DFT results

the interfacial hydrogen interstitial in coincidence-matched C54-TiSi2(001)/TiN(111) with the TiN slab terminated by Ti (one solute atom per 1.38 nm², matched at 7:19 surface cells, rotated by 4.2°, TiN strained by -3.1% and -3.6%, with a the shortest axis and c the longest) was studied in RPBE (remark: the same calculation in r2SCAN missed its lab check; an idealized interface, with no sites tried inside the TiN; the host has moments that may be an artifact; the interface was relaxed in a higher electronic state; the conductor would break within itself first), where its change in Griffith work of interfacial separation per solute atom (Rice-Wang, negative if embrittling), solute on the TiN fracture surface equals -0.80 eV. the Σ5 (210)[001] symmetric tilt coincidence-site-lattice boundary in CsCl-type NiAl with P occupying the Ni site (one impurity atom per 0.73 nm²) was studied in RPBE (remark: not checked against measurements), where its solute-induced change in the work of separation per solute atom in the Rice-Wang model, solute staying where cleavage leaves it (negative = embrittling) equals -1.22 eV. the bcc Mo Σ11 (113)[1-10] symmetric tilt grain boundary containing Si (one impurity atom per 0.99 nm²) was studied in RPBE (remark: only its sign in r2SCAN was checked against measurements), where its solute-induced change in the work of separation per solute atom in the Rice-Wang model, solute staying where cleavage leaves it (negative = embrittling) equals -0.24 eV. Within RPBE, O impurity at the (11-22) symmetric tilt boundary with [1-100] tilt axis in hexagonal close-packed Ru (one impurity atom per 0.95 nm²) (remark: only its sign in r2SCAN was checked against measurements) is found to have a Rice-Wang strengthening energy per solute atom (positive = strengthening, negative = embrittling), solute in its most stable site on either fracture surface of -3.76 eV. Within GGA-PBEsol, Co-site Ta at the Σ11 symmetric tilt grain boundary with (113) boundary plane and [1-10] tilt axis in fluorite CoSi2 (one impurity atom per 0.94 nm²) (remark: not checked against measurements; the fracture surfaces are metastable) is found to have a Rice-Wang strengthening energy per solute atom (positive = strengthening, negative = embrittling), solute in its most stable site on either fracture surface of -0.81 eV. S at the coincidence-site interface formed by joining Cu(111) to Ru(0001) (1 solute per 0.72 nm², 13:12 surface unit cell match, twist angle 16.1°, Ru strain -2.7% and -2.7%) was studied in r2SCAN meta-GGA (remark: this method missed its lab check; an idealized interface, with no sites tried inside the Ru; the conductor would break within itself first), where its ΔW_sep per solute atom (Rice-Wang), solute on the Ru fracture surface, negative for embrittlement equals -2.72 eV and its change in work of separation per unit area (solute on the Ru fracture surface) equals -0.61 J m-2. Ti at the Σ17 (410)[001] symmetric tilt grain boundary in fcc Cu (one solute atom per 0.79 nm²) was studied in GGA-PBEsol (remark: only its sign in r2SCAN was checked against measurements), where its Rice-Wang strengthening energy per solute atom (positive = strengthening, negative = embrittling), solute in its most stable site on either fracture surface equals 0.52 eV. Within GGA-PBEsol, S at the coincidence interface of Rh(111) with bcc Ta(110) (one solute atom per 0.75 nm², matched at 6:5 surface cells, rotated by 19.5°, Ta strained by -0.4% and -2.4%) (remark: the same calculation in r2SCAN missed its lab check; an idealized interface, with no sites tried inside the Ta; the conductor would break within itself first) is found to have a ΔW_sep per solute atom (Rice-Wang), solute on the Rh fracture surface, negative for embrittlement of -2.38 eV. Within r2SCAN meta-GGA, Sb substituting for Si at the coincidence interface of tetragonal MoSi2(110) with Ti-terminated TiN(111) (A = 0.71 nm² per solute, coincidence lattice of 4:9 surface meshes, azimuthal rotation 0.1°, TiN strained by 0.9% and 0.6%) (remark: this method missed its lab check; an idealized interface, with no sites tried inside the TiN; the conductor would break within itself first) is found to have a change in Griffith work of interfacial separation per solute atom (Rice-Wang, negative if embrittling), solute on the TiN fracture surface of -2.65 eV and a ΔW_sep/A, solute on the TiN fracture surface of -0.60 J m-2. Within RPBE, Ti at the coincidence interface of Cu(001) with TiN(001) (one solute atom per 0.83 nm², matched at 13:9 surface cells, rotated by 33.7°, TiN strained by 1.5% and 1.5%) (remark: the same calculation in r2SCAN missed its lab check; an idealized interface, with no sites tried inside the TiN) is found to have a ΔW_sep per solute atom (Rice-Wang), solute on the Cu fracture surface, negative for embrittlement of 1.48 eV. Within r2SCAN meta-GGA, the (101)[010] symmetric tilt GB of θ-CuAl2 with an interstitial B solute (one impurity atom per 0.92 nm²) (remark: not checked against measurements; a lower structure of the clean boundary exists) is found to have a Rice-Wang strengthening energy per solute atom (positive = strengthening, negative = embrittling), solute in its most stable site on either fracture surface of 0.00 eV, a change in the Griffith work of interfacial separation due to the solute (most stable site on either fracture surface) of 0.00 J m-2 and a free-surface segregation energy ΔE_seg^FS in CuAl2, relative to the solute on an interstitial bulk site, for the most stable site on either fracture surface (negative = segregation favored) of -0.40 eV. interstitial N at the coincidence interface of Al3Sc(111) with two sheets of graphene (interfacial area of 0.87 nm² per solute, 3:16 surface-cell matching, rotated 30°, strains of 1.8% and 1.8% applied to the graphene) was studied in r2SCAN+rVV10 (remark: the same calculation in r2SCAN missed its lab check; an idealized interface, with no sites tried inside the graphene), where its Rice–Wang ΔW_sep per solute atom (solute on the graphene fracture surface, < 0 if embrittling) equals 5.56 eV and its change in the work of separation per area (solute on the graphene fracture surface) equals 1.03 J/m².